r²SCAN run on HfTa₃PbB₄ (Immm, No. 71) finished: E_f = -0.74 eV atom⁻¹
HSE06 run on GaZrAsO₆ (P312, No. 149) finished: E_f = -2.20 eV atom⁻¹
r²SCAN run on SrTe₂O₇ (P2/c, No. 13) finished: E_f = -1.50 eV atom⁻¹
r²SCAN run on LiGd₂SiB₃O₁₀ (P1̄, No. 2) finished: E_f = -3.09 eV atom⁻¹
r2SCAN+D4 run on As₂Se₂S (Pnma, No. 62) finished: E_f = -0.11 eV atom⁻¹
HSE06 run on Mg₃Sn₃O₆N₂ (R3̄m, No. 166) finished: E_f = -1.67 eV atom⁻¹
r²SCAN run on Ti₅CN₄ (I4/m, No. 87) finished: E_f = -1.78 eV atom⁻¹
r2SCAN+rVV10 run on W₃Mo₂₂S₄₇ (P31m, No. 157) finished: E_f = -0.90 eV atom⁻¹